First-principles data

Task: estimate the r2SCAN result for the (11-20) surface of Mg2Cd3S3Te2 (R3m) (8.5 Å film).
Answer: ionization energy 5.8 eV

Task: estimate the LDA result for a neutral strontium vacancy (V_Sr) (11-fold site) in Sr₆SiSn₂ (P31m) (27-atom supercell, elemental reference states) (remark: doubtful: it includes the strain energy of another functional's geometry).
Answer: formation energy 2.0 eV

Q: What does HSE06 give for tin on the aluminum site (Sn_Al) in zinc-blende AlAs (with 25% tin) (remark: doubtful)?
A: The total spin moment per cell is 0.103 μ_B and the maximum site-projected spin moment is 0.021 μ_B.

Task: estimate the TASK result for neutral antisite selenium on the antimony sublattice (Se_Sb) (5-fold site) in KSb₂Se₄ (P-1) (28-site supercell).
Answer: total spin moment per cell 1 μ_B and maximum site-projected spin moment 0.319 μ_B

Task: estimate the HSE06 result for CdHgS2 (P4/mmm) (remark: doubtful: it includes the strain energy of another functional's geometry).
Answer: enthalpy of mixing ΔH_mix from the Fm-3m end members CdS and HgS 3.264 meV per atom

Q: What does HSE06 give for iridium on the rhodium site (Ir_Rh) (11-fold site) in TiRh₅As (P4/mmm) (on 1 of 20 sublattice sites)?
A: The density of states within about 0.4 eV of the Fermi energy is 0.492 states/eV per atom.

Q: What does PET-OMAD-S (machine-learned potential) give for chlorine on the carbon site (Cl_C) (site 1 of 2) in Ti₈C₄N₃O (R-3m) (on 1 of 8 sublattice sites)?
A: The energy of substitution is 2.9 eV.

Task: estimate the PBEsol result for Pd₃InSn₂ (Cmcm).
Answer: calculated VBM–CBM gap 0.0 eV

Task: estimate the r2SCAN+rVV10 result for yttrium on the zirconium site (Y_Zr) in Zr₃Ta₂Ge₃ (P6₃/mcm) (on 1 of 12 sublattice sites).
Answer: density of states within about 0.4 eV of the Fermi energy 0.501 states/eV per atom

Q: What does BEEF-vdW give for a neutral copper vacancy (V_Cu) in MgCu₂SnTe₄ (P-42m) (32-atom supercell, elemental reference states) (remark: doubtful: it includes the strain energy of another functional's geometry)?
A: The formation energy is 0.4 eV.

Task: estimate the HSE06 result for a neutral Sc vacancy (site 2 of 3) in Y2Sc3InN6 (C2) (36-atom cell) (remark: doubtful: the moment doesn't fit the electron count, so bands are partly filled on this k-mesh).
Answer: calculated max. energy gap near E_F 1.227 eV, calculated occupied-unoccupied gap 0.000 eV, total spin moment per cell 2.5 μ_B and maximum site-projected spin moment 0.418 μ_B

Task: estimate the EAM (force field) result for Ni₄Ag₅ (I4/mmm).
Answer: average volume per atom 15 Å3/atom

Task: estimate the PET-MAD-S 1.6+D3(BJ) (machine-learned potential) result for neutral antisite cadmium on the zinc sublattice (Cd_Zn) (site 2 of 2) in CdSnZn₂O₄ (Pm) (32-atom supercell, elemental reference states) (remark: doubtful: a label or description may not fit the structure that was computed).
Answer: formation energy 1.0 eV

Task: estimate the r2SCAN result for a neutral N interstitial in Sc2ZrIr9 (P4/mmm) (24-atom cell).
Answer: density of states within about 0.4 eV of the Fermi energy 0.665 states/eV per atom

Task: estimate the HSE06+D3(BJ) result for Hf₅S₂Se₆Te₂ (P3m1).
Answer: density of states within about 0.4 eV of the Fermi energy 0.129 states/eV per atom

Q: What does r2SCAN give for a WMo₄Ge₁₀(001) slab (Fmmm) (11.7 Å slab)?
A: The work function Φ is 4.3 eV.